Simulation summary

When Cd$_2$Pd$_5$Th in Pbam is calculated with DFT-r2SCAN, the magnetic moment is 0.00 μ_B/atom. When BiCa$_2$O$_6$V in Cmc2$_1$ is calculated with DFT-HSE06, the magnetic moment is 0.00 μ_B/atom. When Y2AlSi2 in P4/mbm is calculated with DFT-r2SCAN, the magnetic moment is 0.00 μ_B/atom. When N$_4$Sr$_4$Ta in P-1 is calculated with DFT-r2SCAN, the magnetic moment is 0.00 μ_B/atom. We ran DFT-r2SCAN on N$_9$Ti$_{12}$Zn$_8$ in P-3 and found that its magnetic moment is 0.00 μ_B/atom. When Nb$_{29}$O$_{31}$Ta in P4 is calculated with DFT-r2SCAN, the magnetic moment is 0.00 μ_B/atom. When MgTiPt2 in Fm-3m is calculated with DFT-PBEsol, the magnetic moment is 0.00 μ_B/atom. We ran r²SCAN+rVV10 on BaSc4ReOsSb in Cmcm and found that its magnetic moment is 0.00 μ_B/atom. When MnGa in R-3m is calculated with DFT-r2SCAN, the magnetic moment is 0.00 μ_B/atom. When mercury(II) sulfide in Pm-3n is calculated with DFT-r2SCAN, the magnetic moment is 0.00 μ_B/atom. When CuLiO$_2$ in R-3m is calculated with r²SCAN+U+rVV10, the magnetic moment is 0.00 μ_B/atom. When Mg$_4$MnN$_6$Ta in Fdd2 is calculated with DFT-r2SCAN, the magnetic moment is 0.18 μ_B/atom. When Cu$_3$LiSi in Cmcm is calculated with DFT-r2SCAN, the magnetic moment is 0.00 μ_B/atom. We ran DFT-r2SCAN on CInTa$_2$ in P6$_3$/mmc and found that its magnetic moment is 0.00 μ_B/atom. We ran r²SCAN+rVV10 on Cu$_4$S$_{20}$Sc$_{10}$Tl$_5$ in P2/m and found that its magnetic moment is 0.00 μ_B/atom. We ran DFT-r2SCAN on NPt$_2$Y$_4$ in Fd-3m and found that its magnetic moment is 0.00 μ_B/atom. When SSe$_8$ in C2 is calculated with r²SCAN+rVV10, the magnetic moment is 0.00 μ_B/atom. When Al$_{10}$FeMo$_9$O$_{30}$ in P1 is calculated with r²SCAN+U, the magnetic moment is 0.00 μ_B/atom. We ran r²SCAN+rVV10 on BrC$_{16}$Ca$_3$I in R3m and found that its magnetic moment is 0.00 μ_B/atom. We ran DFT-r2SCAN on Zr3Co5Si in P-3m1 and found that its magnetic moment is 0.00 μ_B/atom. We ran DFT-r2SCAN on In3BO6 in Pnma and found that its magnetic moment is 0.00 μ_B/atom. We ran DFT-r2SCAN on barium metatantalate in Cmcm and found that its magnetic moment is 0.00 μ_B/atom. When Ba$_8$K$_8$Nb$_8$PoS$_{31}$ in Pm is calculated with HSEsol, the magnetic moment is 0.00 μ_B/atom. When SiAsSe in P21/c is calculated with r²SCAN+rVV10, the magnetic moment is 0.00 μ_B/atom.